{"compound": "MgZnPI", "space_group": "P3m1", "system": "at 2 GPa", "method": "PBE+D3", "conduction-band effective mass [m₀]": 0.21}
{"compound": "lithium niobite (LiNbO₂)", "method": "r2SCAN", "conduction-band effective mass [m₀]": 1.66}
{"compound": "orthorhombic magnesium silicon nitride", "space_group": "Pna2₁, orthorhombic", "system": "shear strain of +4.5% between the [010] and [001] directions", "method": "LDA", "conduction-band effective mass [m₀]": 0.38}
{"compound": "Li₃TaNb₂O₉", "space_group": "Cm, monoclinic", "method": "rSCAN", "conduction-band effective mass [m₀]": 0.81}
{"compound": "SnZnO₂", "space_group": "P4/nmm, tetragonal", "method": "PBE+D3(BJ)", "conduction-band effective mass [m₀]": 0.38}
{"compound": "Li₂Cu₂NCl", "space_group": "Immm, orthorhombic", "system": "+0.5% equibiaxial strain in (010)", "method": "PBE", "remark": "doubtful", "conduction-band effective mass [m₀]": 0.45}
{"compound": "disilver tungstate", "space_group": "Fd3̄m, cubic", "method": "PBEsol", "conduction-band effective mass [m₀]": 0.58}
{"compound": "Ta₃VO₁₀", "space_group": "Pm, monoclinic", "system": "-1% equibiaxial strain in (001)", "method": "PBE", "conduction-band effective mass [m₀]": 2.65}
{"compound": "Hf₂ZrTiO₈", "space_group": "Amm2, orthorhombic", "method": "PBEsol", "remark": "doubtful", "conduction-band effective mass [m₀]": 1.34}
{"compound": "GaAlP2", "space_group": "Cm", "system": "+2.4% uniaxial strain along [010]", "method": "PBEsol", "conduction-band effective mass [m₀]": 0.33}
{"compound": "ZnGeO2", "space_group": "P4mm", "system": "on the lattice of SnGeO2", "method": "r2SCAN+rVV10", "conduction-band effective mass [m₀]": 0.47}
{"compound": "BiSbSeTe₂", "system": "2D form", "method": "RPBE+D3", "conduction-band effective mass [m₀]": 0.10}
{"compound": "rhombohedral perovskite rubidium germanium triiodide", "method": "mBJ", "conduction-band effective mass [m₀]": 0.28}
{"compound": "NaLi₂CuZrSe₄", "space_group": "P4̄2m, tetragonal", "method": "PBE", "conduction-band effective mass [m₀]": 0.90}
{"compound": "caesium auride", "space_group": "Pm3̄m, cubic", "method": "PBEsol", "conduction-band effective mass [m₀]": 0.19}
{"compound": "Rb₂AgSbO₄", "space_group": "P2₁/m, monoclinic", "system": "keeping the Rb₂AgAsO₄ lattice", "method": "vdW-DF", "conduction-band effective mass [m₀]": 0.40}